Formula	Functional	Nearest-neighbour Mo_ads–Si_surf distance [Å]	Shortest bond from adsorbate Mo to surface Mo [Å]	Nearest-neighbour C_ads–Mo_surf distance [Å]	Nearest-neighbour H_ads–Mo_surf distance [Å]	Longest intra-adsorbate Mo-C bond length [Å]	d_max(C-C) within the adsorbate [Å]
MoHCp adsorbed on Mo/Si-terminated tetragonal MoSi2(110)	rev-vdW-DF2	2.37	2.68	2.61	1.88	2.37	1.44